DFT results

BaSb2Te4, two-dimensional crystal / GLLB-SC / electron band mass 0.14 mₑ
gallium aluminum antimonide (Ga5AlSb6) (space group P3m1, #156), 4.5 GPa / r2SCAN+rVV10 / electron band mass 0.11 mₑ
magnesium cadmium zinc oxide (MgCdZn2O4) (space group Pm, #6), shear strain of +1.5% between the [100] and [010] directions / r2SCAN+D3(BJ) / electron band mass 0.22 mₑ
yttrium scandium indium nitride (Y2Sc2InN5) (space group R3m, #160) / PW91 / electron band mass 0.36 mₑ
calcium strontium tin oxide (CaSrSn2O6) (space group Fm-3m, #225) / DFT (PBEsol) / electron band mass 0.21 mₑ
gallium aluminum tungsten oxide (GaAlWO6) (space group P-421m, #113) / DFT (PBE) / electron band mass 0.74 mₑ
cesium titanium tin chloride (Cs4TiSnCl12) (space group P4/mmm, #123) / DFT (PBEsol) / electron band mass 3.26 mₑ
Cs2Se (space group P63/mmc), at 2 GPa / rVV10 / electron band mass 0.31 mₑ
ordered MgS0.5Se0.5 (space group R3m, #160) / DFT (PBEsol) / electron band mass 0.22 mₑ
HfZrTiSiO8 (space group P2, #3), -1% biaxial strain parallel to (100) / r2SCAN meta-GGA (remark: doubtful) / electron band mass 1.13 mₑ
Sn3PtS6Se2 (space group Cm, #8) / r2SCAN+D3(BJ) (remark: doubtful) / electron band mass 0.59 mₑ
InGa3Se2S2 (space group P3m1) / DFT-LDA / electron band mass 0.12 mₑ
B2NP (space group P-6m2, #187), 4.5 GPa / GFN1-xTB (tight binding) (remark: doubtful: it relaxed to a cell whose proportions differ from the given one's by over 8%) / electron band mass 0.62 mₑ
ilmenite-type magnesium metagermanate / DFT (PBE) / electron band mass 0.34 mₑ
YLuSi2O7 (space group C2), +0.8% uniaxial strain along [001] / DFT (PBE) / electron band mass 0.50 mₑ
Sn2GeSiO8 (space group C2, #5) / DFT (PBE) / electron band mass 0.47 mₑ
rocksalt lithium chloride, +0.8% biaxial strain parallel to (110) / DFT (PBEsol) / electron band mass 0.46 mₑ
ordered MoSe0.5Te1.5 (space group P3m1, #156) / PBE+D3(BJ) / electron band mass 0.46 mₑ
Pb3HgS4 (space group R-3m) / DFT (PBEsol) (remark: doubtful) / electron band mass 0.17 mₑ
Hg2Zn3S4Se (space group Imm2, #44), shear strain of +1.5% between the [100] and [010] directions / DFT (PBEsol) / electron band mass 0.07 mₑ
potassium hexafluoroarsenate (KAsF6) (space group R-3, #148) / DFT (PBE) / electron band mass 0.89 mₑ
indium gallium aluminum nitride (In2Ga3AlN6) (space group Cm, #8), -3% biaxial strain parallel to (001) / DFT-LDA / electron band mass 0.15 mₑ
Al5PAs2Sb2 (space group Cm) / DFT-LDA / electron band mass 0.35 mₑ
ordered In0.5Ga0.5S (space group R3m, #160) / DFT (PBE) / electron band mass 0.16 mₑ
In3Ga2AlP6 (space group P3m1) / DFT (PBE) / electron band mass 0.09 mₑ
strontium zinc molybdenum oxide (Sr2ZnMoO6) (space group Fm-3m, #225), -3% biaxial strain parallel to (110) / LAK (remark: doubtful) / electron band mass 1.68 mₑ
Mg2CdZnSe4 (space group R-3m) / RPBE / electron band mass 0.22 mₑ
magnesium cadmium zinc oxide (Mg2CdZn3O6) (space group Cm, #8) / DFT (PBEsol) / electron band mass 0.21 mₑ
indium gallium phosphide (InGa5P6) (space group Cm, #8) / DFT (PBE) / electron band mass 0.09 mₑ
Te3MoO12 (space group Im-3m, #229) / SCAN / electron band mass 0.32 mₑ
InAl2GaPAs3 (space group Pm, #6), +1% biaxial strain parallel to (001) / DFT (PBEsol) / electron band mass 0.08 mₑ
rhombohedral BaTiO3 (space group R3m), +1.6% biaxial strain in the (10-10) plane / SCAN / electron band mass 1.11 mₑ; vs expt.: BaTiO3 (P4mm): electron mass 6.5 m_e (n-type)